{"formula": "LiDyO2", "sg": "No. 14", "xc": "a fit to the RPA's screening (on r2SCAN's bands)", "inverse range of the screening [Å⁻¹]": 1.33}
{"formula": "Mo2N", "sg": "I41/amd", "case": "(105) surface", "xc": "DFT (r2SCAN)", "work function [eV]": 3.8, "observed": "Mo2N (phase not stated): work function 5.33 eV"}
{"formula": "Li3As4O12", "sg": "No. 2", "xc": "r2SCAN+rVV10", "bulk modulus [GPa]": 108}
{"formula": "Ni3Cu2", "sg": "No. 12", "xc": "DFT (r2SCAN)", "volume [Å³ per atom]": 11}
{"formula": "BaPd7ClF15", "sg": "No. 6", "xc": "r2SCAN0", "net magnetic moment [μB per atom]": 0.1}
{"formula": "Tl2ScInO4", "sg": "No. 10", "xc": "hybrid DFT (HSE06)", "formation energy [eV per atom]": -1.7}
{"formula": "Ba7Cl2F12", "sg": "No. 174", "xc": "DFT (r2SCAN)", "electronic permittivity by r2SCAN": 2.57}
{"formula": "Zn4Sb2Te3", "sg": "P-4m2", "xc": "hybrid DFT (HSE06)", "calculated band gap [eV]": 1.5}
{"formula": "HfMo7", "sg": "No. 12", "case": "(011)-oriented surface", "xc": "DFT (r2SCAN)", "surface energy [J/m²]": 2.8}
{"formula": "ZrGe", "sg": "Pnma", "xc": "DFT (r2SCAN)", "bulk modulus [GPa]": 132}
{"formula": "NaScZr2N4", "sg": "No. 166", "case": "Va_N[0] center", "xc": "DFT (r2SCAN)", "change of the net moment by a vacancy [μB]": 0.00}
{"formula": "Cr3O5", "sg": "No. 63", "xc": "DFT (r2SCAN)", "net magnetic moment [μB per atom]": 1.0}
{"formula": "CaW4Ru45Os6", "sg": "No. 187", "xc": "DFT (r2SCAN)", "surface energy of the lowest termination of the easiest face [J/m²]": 1.25}
{"formula": "cubic SrVO3", "sg": "Pm-3m", "case": "(001) surface, slab: large", "xc": "DFT (r2SCAN)", "adsorption energy of CO by r2SCAN [eV]": -0.86}
{"formula": "AuSc15Ge8Se32", "sg": "No. 12", "xc": "r2SCANh", "density [g/cm³]": 4.61, "energy above competing phases [meV/atom]": 109}
{"formula": "Ta2VCdP2S2", "sg": "R-3m", "xc": "DFT (r2SCAN)", "bulk modulus [GPa]": 80}
{"formula": "Tc3Co", "sg": "No. 166", "case": "(0001)-oriented surface", "xc": "RPBE", "adsorption energy of whole N2 in RPBE [eV]": -0.50}
{"formula": "LuInO3", "sg": "No. 185", "xc": "DFT (r2SCAN)", "volume [Å³ per atom]": 14}
{"formula": "PbHf2Ge9O24", "sg": "No. 162", "case": "(10-14)-oriented surface", "xc": "DFT (r2SCAN)", "semilocal ionisation energy [eV]": 8.18, "semilocal electron affinity [eV]": 6.20}
{"formula": "InAl3Sb4", "sg": "Pmn21", "xc": "DD-r2SCANH with spin-orbit coupling", "excess of the least direct gap over the band gap by DD-r2SCANH [eV]": 0.05}
{"formula": "Hf7Rh2B11", "sg": "No. 63", "xc": "DFT (r2SCAN)", "net magnetic moment [μB per atom]": 0.0}
{"formula": "ordered Mg0.5Zn0.5As", "sg": "No. 19", "xc": "DFT (r2SCAN)", "net magnetic moment [μB per atom]": 0.0}
{"formula": "MgTi3N", "sg": "No. 221", "xc": "DFT (r2SCAN)", "net magnetic moment [μB per atom]": 0.0}
{"formula": "VCo2Cu", "sg": "Fm-3m", "xc": "DFT (r2SCAN)", "net magnetic moment [μB per atom]": 0.0}
{"formula": "Mn3TiN4", "sg": "No. 221", "case": "Va_N[0] center", "xc": "DFT (r2SCAN)", "change of the net moment by a vacancy [μB]": 0.00}
{"formula": "Li2ZnGaAlS5", "sg": "No. 5", "case": "P_S center", "xc": "the study of a defect (r2SCAN+rVV10, along one configuration coordinate)", "room-temperature width of the acceptor's emission band [eV]": 0.40, "defect's Huang-Rhys factor": 12.3}
{"formula": "CdSnBi2", "sg": "I-42d", "xc": "r2SCAN+rVV10", "net magnetic moment [μB per atom]": 0.0}
{"formula": "Sb2O3", "sg": "Pnma", "xc": "DFT (r2SCAN)", "density [g/cm³]": 5.25, "energy above competing phases [meV/atom]": 14, "cohesive energy [eV/atom]": 4.11, "observed": "Sb2O3 (phase not stated): density 5.76 g/cm³ (one of two listed values), cohesive energy 4.14 eV per atom (heats of formation)"}
{"formula": "Fe3GaGe2", "sg": "No. 191", "xc": "DFT (r2SCAN)", "mean energy of a set of vacancies [eV]": 1.83}
{"formula": "Ti4Sn11WO32", "sg": "Fmm2", "xc": "r2SCANh", "formation energy [eV per atom]": -2.2}
{"formula": "NaLa(O2)2", "sg": "No. 7", "case": "(010)-oriented surface", "xc": "DFT (r2SCAN)", "surface energy [J/m²]": 1.2}
{"formula": "Cu2Si3O7", "sg": "P21/m", "xc": "r2SCAN+U+rVV10", "volume [Å³ per atom]": 14}